Computed values

Within DFT (r2SCAN), O on Ge's site in diamond-cubic Ge [Fd-3m] (at the measured lattice, charge 0, C2v symmetry, atom: the defect's O, with 2 Ge as neighbours) is found to have a bond angle Ge-O-Ge of 142 degrees.